Computed values

The (100) surface of GaAl2As3 (I-4m2) (8.0 Å film) was studied in PBE+D3(BJ), where its ionization potential equals 5.12 eV.